Simulation summary

| Formula | Symmetry | System | Theory | Remark | Segregation energy (on the site nearest the fault plane, negative if bound) [eV] |
|---|---|---|---|---|---|
| copper | Fm$\bar{3}$m | copper vacancy at the unstable stacking fault (USF) on (111) for a slip vector of 1/6[11$\bar{2}$] | PBEsol on r2SCAN geometries | not checked against measurements | -0.058 |